Calculated properties

transition-state theory on HSE06-D3(BJ)//r2SCAN+rVV10 with a ωB97M-V cluster correction predicts that the etch step (*O)3SiF + H2O(g) → (*O)2SiF(OH) + *OH (H2O breaking the Si-O back bond) on α-cristobalite SiO2(101) at 4.9 NH2/nm² (1.63 nm² cell) (remark: r2SCAN+rVV10 missed its lab check on barriers; the surface is metastable, as it has a lower form) has a log₁₀[r(1 Torr, 25 °C)/s⁻¹] for reaction from the gas phase (r per free site) of -15.2, a log₁₀[r(1 Torr, 250 °C)/s⁻¹] for reaction from the gas phase (r per free site) of -8.1, a log₁₀[r(1 Torr, 600 °C)/s⁻¹] for reaction from the gas phase (r per free site) of -4.2, a log₁₀ of the surface reaction rate constant k (s⁻¹) from the adsorbed state at 25 °C of -12.1, a log₁₀ of the surface reaction rate constant k (s⁻¹) from the adsorbed state at 250 °C of -2.0 and a log₁₀ of the surface reaction rate constant k (s⁻¹) from the adsorbed state at 600 °C of 3.4.
transition-state theory on r2SCAN+rVV10 gives the reaction SiF4(g) → SiF3* + F* (dissociative adsorption) at two bonded surface atoms (bare Ge and bare Ge) on H-covered Ge(110) surface, apart from the reacting sites (1.36 nm² cell) (remark: this method missed its lab check on barriers; a higher saddle may lie on the way) a log10 of the gas-surface reaction rate in s⁻¹ per free site at a reactant gas pressure of 1 Torr and 300 °C of -3.6, a log10 of the gas-surface reaction rate in s⁻¹ per free site at a reactant gas pressure of 1 Torr and 400 °C of -2.8, a log10 of the gas-surface reaction rate in s⁻¹ per free site at a reactant gas pressure of 1 Torr and 500 °C of -2.1, a log10 k (s⁻¹) for barrier crossing from the adsorbed state, 300 °C of 4.6, a log10 k (s⁻¹) for barrier crossing from the adsorbed state, 400 °C of 5.6 and a log10 k (s⁻¹) for barrier crossing from the adsorbed state, 500 °C of 6.4.